First-principles data

crystal  symmetry  theory  permittivity at 633 nm (ε1)  permittivity at 633 nm (ε2)
NbVSi  Pnma  r²SCAN  2.6  23
Ag2SbSe2S  Cmc2_1  r2SCAN+rVV10  6.6  1.4
ZrNb2Sb  Cmcm  r²SCAN  2.4  22
Zr6BSb2  P-62m  r²SCAN  0.60  22
La3MgAg4  P4/mmm  r²SCAN  -5.6  14
La2Au2Al3  C2/m  r²SCAN  -5.9  20
FeCoZnGe  I-4m2  r²SCAN  0.34  22
Sr2Ni3CuAs4  P-4m2  r²SCAN  -4.5  6.3